Crystal & Space group & Case & Functional & Remark & Result \\
\hline
Cd$_2$ZrO$_4$ & P4$_3$22 & - & hybrid DFT (HSE06) & - & median energy of the optical transitions 9.119 eV \\
(11$\bar{2}$0)-oriented MgMoN$_2$ surface & P6$_3$/mmc & 5.8 Å film & DFT (r2SCAN) & - & surface energy 3.35 J/m2 \\
Hf2TiGeO8 & P2/m & La substituting for Hf, 1 in 4 & PET-OMat-S (machine-learned potential) & - & substitution energy 3.22 eV \\
LaZnSi & I$\bar{4}$m2 & - & DFT (PBEsol) & - & bulk modulus 83 GPa \\
(11$\bar{2}$0)-oriented Sr$_2$AsCl surface & R$\bar{3}$m & 6.7 Å film & DFT (r2SCAN) & - & ionization energy 3.38 eV \\
Cs$_3$MnO$_3$ & P1 & point defect Rb$_{Cs}$ (5-fold site), 1 in 12 & hybrid DFT (HSE06) & - & calculated widest gap near the Fermi level 3.012 eV; calculated gap between filled and empty levels 3.012 eV; net spin moment of the cell 0.000 μB; largest spin moment on one atom 3.296 μB \\
IrSb2 & P21/c & (010) surface, 6.6 Å film & DFT (r2SCAN) & - & calculated smallest direct gap 0.540 eV \\
Cs$_2$RbScAt$_6$ & Fm$\bar{3}$m & neutral point defect Sc$_{i}$, 30-atom cell & DFT (r2SCAN) & - & calculated widest gap near the Fermi level 1.473 eV; calculated gap between filled and empty levels 0.000 eV \\
(010)-oriented Mg$_2$Ir$_3$Zn$_3$ surface & Amm2 & 17.8 Å film & hybrid DFT (HSE06) & - & density of states within about 0.2 eV of the Fermi level 0.270 states/eV per atom \\
GeSb$_3$Se$_6$ & P1 & point defect In$_{Sb}$ (site 2 of 3), 1 in 9 & vdW-DF2 & doubtful: it includes the strain energy of another functional's geometry & substitution energy 0.00 eV \\
Mg$_6$SeS$_5$ & Pm & - & DFT (r2SCAN) & - & volume 23.1 Å³/atom \\
B2 NiAl & Pm$\bar{3}$m & point defect Nb$_{Ni}$, 1 in 16 & optB88-vdW & doubtful: it includes the strain energy of another functional's geometry & substitution energy 2.24 eV \\